Task: estimate the rVV10 result for ZrTa2Si2 in P4/mbm.
Answer: density of states N(E) averaged over approximately E_F ± 0.2 eV 0.253 states/eV per atom

Task: estimate the AM05+SOC result for MgTi2Ir in Fm-3m (using the MgSc2Ir cell parameters).
Answer: density of states N(E) averaged over approximately E_F ± 0.2 eV 1.305 states/eV per atom and average Fermi velocity 1.686 10⁵ m/s

Q: What does rMS-RPBEl give for Ga2Al2N3As in P3m1?
A: The density of states N(E) averaged over approximately E_F ± 0.2 eV is 0.123 states/eV per atom.

Q: What does MN15-L give for Sr2AgCd in Amm2 (using the Sr2AgZn cell parameters)?
A: The density of states N(E) averaged over approximately E_F ± 0.2 eV is 0.727 states/eV per atom and the average Fermi velocity is 3.929 10⁵ m/s.

Task: estimate the r2SCAN+SOC result for Cr3Si-type Nb3Sb (+1.2% equibiaxial strain in (110)).
Answer: density of states N(E) averaged over approximately E_F ± 0.2 eV 0.532 states/eV per atom, strain-induced change in total energy 4.665 meV atom⁻¹ and mean in-plane stress σ_∥ (positive = tensile) 3.348 GPa

Task: estimate the TM result for Hf4RhZn in P4/mmm (+3% biaxial strain in the (001) plane).
Answer: density of states N(E) averaged over approximately E_F ± 0.2 eV 0.639 states/eV per atom, strain-induced change in total energy 20.28 meV atom⁻¹ and mean in-plane stress σ_∥ (positive = tensile) 5.730 GPa

Task: estimate the r2SCAN+rVV10 result for MgCoO2 in P4/mmm (remark: not the ground state; doubtful: the run may have ended in a false, metastable or unconverged electronic or spin state).
Answer: density of states N(E) averaged over approximately E_F ± 0.2 eV 0.449 states/eV per atom, average Fermi velocity 1.872 10⁵ m/s, spin polarization ratio near the Fermi energy -51.47 % and maximum spin magnetic moment on a single atom 2.561 μB

Q: What does OFR2 give for LaYGaZn in F-43m?
A: The density of states N(E) averaged over approximately E_F ± 0.2 eV is 0.821 states/eV per atom and the average Fermi velocity is 2.938 10⁵ m/s.